Computed values

Formula; System; Method; Remark; Result
bare Si(100), with buckled dimers (p(2×2)); Si atom (bonded to 4 O) of intact adsorbed Si(OEt)4, coverage 0.85 per nm²; r²SCAN on r²SCAN+rVV10 geometries; at best metastable, as a reacted form is lower; "atoms-in-molecules (AIM) charge on Si in the ground state 3.19 e; Q_Bader of Si (final state, incl. core-hole charge) 3.39 e; adsorbate Bader electron gain in the core-hole state (overstates charge transfer) 0.15"
gaseous Ge(SiMe3)Cl3; name: trichloro(trimethylsilyl)germane; ωB97M-V//ωB97X-D3(BJ); -; "Cl 3p weight in the excess-electron MO of the relaxed anion 36 %; Ge 4p weight in the excess-electron MO of the relaxed anion 32 %; Ge 4s weight in the excess-electron MO of the relaxed anion 19 %; Si 3p weight in the excess-electron MO of the relaxed anion 5 %; √⟨r²⟩ of the excess-electron orbital at the anion's equilibrium structure 2.2 Å"
antiparallel-stacked bilayer HfSe2 (AbC CbA); sites labeled bottom to top, uppercase for anions and lowercase for cations; rev-vdW-DF2; "not checked against measurements; sensitive to the choice of valence shells"; "energy difference relative to the AbC AcB stacking configuration 67.86 meV per unit cell; interlayer gap Δz between the interfacial atomic planes 3.622 Å"
a-InGaZnO4 (cooling rate 270 K/ps); "O atom (neighbours Ga at 1.81 Å (which has 3 O), Zn at 1.98 Å (4 O), In at 2.12 Å (5 O); 2.85 Å from the defect) at an O vacancy (charge +1; the missing O was bonded to 1 In, 1 Ga and 2 Zn; nearest metals Ga at 1.9 Å, In at 2.2 Å, Zn at 2.4 Å, Zn at 2.6 Å and Ga at 3.4 Å)"; DFT-r2SCAN; "not checked against measurements; a learned potential made the glass; this form is never the stable one in HSE06"; "¹⁷O a_iso -44.9 MHz; ¹⁷O hyperfine principal value (smallest in magnitude) -34.3 MHz; ¹⁷O hyperfine tensor eigenvalue of second-largest magnitude -34.9 MHz; ¹⁷O HFC tensor principal value of greatest magnitude -65.6 MHz"
freestanding HfO2 membrane with (110) faces and 8 cation layers, derived from the monoclinic P21/c polymorph; 3 H2O(ads) per side per cell, cell area 38 Å²; one-shot HSE06 on r²SCAN+rVV10 orbitals and geometries; "not checked against measurements; sensitive to the arrangement of H"; ionisation potential shift relative to the clean slab (measured from the bulk valence band maximum, averaged over the two faces) -0.07 eV
the reaction Co(tmeda)* → Co* + tmeda* on Al/Co-terminated CoAl(110); tmeda: tetramethylethylenediamine; harmonic transition-state theory on r²SCAN+rVV10//rev-vdW-DF2; "the same calculation in rev-vdW-DF2 missed its lab check on barriers; the energy of spin polarization is rev-vdW-DF2's; the program warned about an electronic state; no saddle was found on the path; the slab's lower magnetic state isn't used"; "log10 k_fwd (s⁻¹) at 200 °C -4.5; log10 k_fwd (s⁻¹) at 300 °C -1.3; log10 k_fwd (s⁻¹) at 400 °C 1.0; log10 of the reverse reaction rate per site in s⁻¹ at unit coverages and 300 °C 9.6"
adsorbate-free W (110) facet; "N atom (in C5H16NSi2; bonded to H and 2 Si, and to W of the surface) of reacted SiMe3(NHSiMe3) (split into C5H16NSi2 (on W) and CH3 (on W)), adsorbed at a surface density of 0.88 × 10¹⁴ per cm²"; PBEsol ΔSCF on r²SCAN+rVV10 geometries; "its lab check passed, but had no case like this; other products may be lower"; N 1s BE (vs. EF, one-point calibration to experiment) 398.36 eV
α-Al2O3; H interstitial neighboring a Ge dopant on an Al site (H_i–Ge_Al), charge -1, C3 symmetry, local vibrational mode: the highest of 2, mainly a stretch of Ge-H; RPBE at r²SCAN's lattice; rough, as the stretch pulls hard on its neighbours; harmonic frequency ω 2433 cm-1